Simulation summary

compound & system & method & remark & quadrupole coupling C_Q of ¹⁷O [MHz] & field-gradient asymmetry η \\
\hline
a-InGaZnO4 at a low density of 5.24 g/cm³ & O atom (bonded to 2 In and 2 Zn; 3.57 Å from the defect) at an O vacancy holding one H (charge -1; as H on metal; the missing O was bonded to 2 In, 1 Ga and 1 Zn; nearest metals Zn at 1.8 Å, Ga at 1.9 Å, In at 2.0 Å, In at 2.6 Å and In at 3.8 Å) & r²SCAN & such values missed their lab check; a learned potential made the glass; it may ionize in a larger cell; metals trap two of the electrons, and in HSE06 such forms are almost never as stable as charge +1 & 1.02 & 0.78 \\
In-Ga-Zn oxide (amorphous, 1:3:6 metal atomic ratio) & O atom (bonded to 3 Ga at 1.91 Å), pristine, quenched model 3 & r²SCAN & such values missed their lab check; a learned potential made the glass & 5.56 & 0.82 \\